Simulation summary

formula & case & functional & remark & charge transition level ε(+1/-1) below the CBM using the lowest-energy site of each charge state (-1 state restricted to the hydride) [eV] & +1/-1 transition level depth below the conduction band edge, from the global-minimum site of each charge state [eV] \\
\hline
interstitial H in loosely packed, low-density amorphous InGaZnO$_{4}$ (5.53 g/cm³) & structure 8, 168 atoms per cell & r²SCAN & a learned potential made the glass; not checked against measurements; the RPA puts such levels lower in energy & -0.89 & -0.55 \\